ordered Ta0.5Nb2.5Cd2 (Cmmm, orthorhombic) was studied in MS-PBEl (remark: doubtful: it includes the strain energy of another functional's geometry), where its enthalpy of mixing ΔH_mix from the I4/mmm end members Ta3Cd2 and Nb3Cd2 equals -3.551 meV/atom.